DFT results

PW6B95-D3(BJ)//ωB97X-D3(BJ) run on gas-phase reaction SiHCl3 + HI → SiHCl2I + HCl (remark: the same calculation in ωB97M-V missed its lab check on activation energies) finished: activation enthalpy at 298 K (from separated reactants, singlet path) = 156.2 kJ/mol
transition-state theory on RPBE with PBEsol's prefactor run on single Mo adatom at a close-packed step of Rh(100) (remark: the same calculation in r2SCAN+rVV10 missed its lab check on barriers; the prefactor is assumed, and may be tenfold off) finished: rate per path of descending the step by exchange (25 °C) = 70000 s⁻¹, rate per path of descending the step by exchange (100 °C) = 2.4e+06 s⁻¹, rate per path of descending the step by exchange (250 °C) = 1.3e+08 s⁻¹, rate per path of descending the step by exchange (400 °C) = 1.2e+09 s⁻¹
r²SCAN on HSE06 geometries run on ordered Hf0.5Zr0.5O2 (Pc), nitrogen at an interstitial site (N_i), polar orthorhombic phase, Hf and Zr in alternate (001) planes, charge +2, spin 1/2, about C1 symmetry, nucleus: O with 1 N at 1.31 Å, 2 Hf at 2.17 to 2.29 Å and 1 Zr at 2.74 Å, 1.31 Å from the atom with the most spin finished: quadrupole coupling eQVzz/h of ¹⁷O = -11.3 MHz, net spin on the atom (in its Voronoi cell) = 0.190 electrons
CCSD(T)//PBE0-D3(BJ) run on gas-phase reaction SeH(OEt) → SeH + OEt (remark: not checked against measurements) finished: bond dissociation enthalpy at 298 K = 217.0 kJ/mol
rev-vdW-DF2//r²SCAN+rVV10 run on AlN(0001) slab in which three of every four top aluminum atoms carry NH2 and the fourth carries NH3, reaction N-H* + MoCl5 → N-MoCl4* + HCl, 1.00 nm² cell (remark: r2SCAN+rVV10 missed its lab check on barriers; a lower path may exist; a proton moves first, over the path's highest saddle; the polar slab has an unscreened field) finished: transition-state energy of a proton's move on adsorption (relative to the separated reactants) = -0.04 eV
r²SCAN+rVV10 run on orthorhombic (Pca2_1) Hf0.5Zr0.5O2(001) ferroelectric capacitor with W(110) electrodes at zero bias, 8 cation planes thick, ordered alloy, bcc W strained to fit the film, single domain, polarization counted from cubic fluorite, with Si in place of all the outermost cations at its top interface (remark: not checked against measurements; an interface reacted; such voltages were far off in lab checks, mostly with the wrong sign) finished: built-in voltage (top electron barrier minus bottom, at zero displacement field) = -0.29 V
optB88-vdW//r²SCAN+rVV10 run on clean W(110) surface, reaction [S]* + Hf(NMe2)4 → NMe2* + [S]Hf(NMe2)3* (Hf(NMe2)4 = tetrakis(dimethylamido)hafnium) at a full inhibitor layer of butanethiol (bound by BuSH → C4H9* + S* + ½ H2; 2.7 per nm²), 1.48 nm² cell (remark: not checked against measurements) finished: reaction energy (from the separated reactants to the adsorbed products) = -0.29 eV
LAK ΔSCF on r²SCAN geometries run on amorphous In-Ga-Zn oxide (In:Ga:Zn = 1:3:6), O atom (neighbours Zn at 1.87 Å (which has 4 O), In at 2.05 Å (5 O), In at 2.07 Å (6 O); 2.4 Å from the defect) at interstitial H (charge -1; as H on metal; nearest metals Ga at 1.6 Å, Zn at 2.1 Å, In at 2.7 Å, Zn at 3.2 Å and Ga at 3.3 Å) (remark: not checked against measurements; a learned potential made the glass; usually not the lowest form at this charge; includes a lasting rearrangement of the glass; without the cell's charged background, about 0.2 eV higher per unit of positive charge) finished: core-level O 1s binding-energy shift (relative to its element's mean in the defect-free film) = -0.84 eV
r²SCAN+rVV10 run on unsupported (111) nanosheet comprising 5 cationic layers of m-ZrO2 (P21/c), with 1 × (3 O replaced by 2 N) on each face per 49 Å² cell (remark: not checked against measurements; the k-mesh can miss a band edge) finished: electron affinity (from the bulk band edge, mean of both faces) = 2.45 eV
r2SCAN meta-GGA run on added Sn atom in a-SiN:H (H content 20 at.%), charge +1, mean over cells' lowest sites (remark: the glass is a bond-switching model; the guest binds to a flaw of the glass in some cells) finished: Bader charge of Sn = 0.73 e, net spin moment = 1 μB
r2SCAN meta-GGA run on amorphous InGaZnO_x (In/Ga/Zn molar ratio 1/3/2), In atom (bonded to 5 O at 2.08 to 2.18 Å), defect-free, quenched sample 1 (remark: such values missed their lab check, which had only other elements; a learned potential made the glass) finished: quadrupole coupling C_Q of ¹¹⁵In = 153 MHz, field-gradient asymmetry η = 0.74
HSE06 hybrid DFT run on Si3N4 on (1-100) GaN, N atom (bonded to 4 Ga at 1.95 to 2.00 Å; 1.6 Å into the GaN from the interface) in a stack (remark: one small model of the interface) finished: intrinsic-atomic-orbital (IAO) charge of N (ground state) = -0.86 e
r²SCAN+rVV10 run on Ta dopant on the Hf site at the 180° (010) domain wall in orthorhombic Pca2_1 HfO2, with the tetragonal pattern reversed and the polar layers in register, which is locally Pbca, charge +1, defect at (0, 0, 0) of the non-polar parent's cell, one defect per 53 Å² of wall, wall moving with oxygen crossing the cation plane (remark: not checked against measurements) finished: barrier for the same area of wall without the defect = 0.826 eV
transition-state theory with Eckart tunneling on CCSD(T)//ωB97X-D3(BJ) run on gas-phase abstraction pathway from MoO2I2 + CH3 to MoO2I + CH3I (remark: not checked against measurements; part of the path wasn't followed, so the barrier may be higher; its basis overbinds saddles with such heavy atoms, so the barrier is probably too low) finished: log10 of the rate constant in cm³ molecule⁻¹ s⁻¹ (100 °C, high-pressure limit) = -16.3, log10 of the rate constant in cm³ molecule⁻¹ s⁻¹ (200 °C, high-pressure limit) = -15.5, log10 of the rate constant in cm³ molecule⁻¹ s⁻¹ (300 °C, high-pressure limit) = -14.9, log10 of the rate constant in cm³ molecule⁻¹ s⁻¹ (400 °C, high-pressure limit) = -14.5
ωB97M-V//ωB97X-D3(BJ) run on gas-phase dissociation HfMeF3⁻ → HfMeF2 + F⁻ (remark: not checked against measurements) finished: dissociation energy at 0 K = 3.87 eV
r2SCAN meta-GGA run on diamond cubic Si (Fd-3m), As on Si's site next to interstitial N, charge 0, Cs symmetry, local vibrational mode: the highest of 3 finished: share of the mode's kinetic energy (on the defect's N) = 0.80, share of the mode's kinetic energy (on a Si 1.71 Å from the defect's N) = 0.09, share of the mode's kinetic energy (on a Si 1.73 Å from the defect's N) = 0.09, share of the mode's kinetic energy (on a Si 1.80 Å from the defect's N) = 0.02, angle of the motion from a ⟨111⟩ direction (for the defect's N) = 4 degrees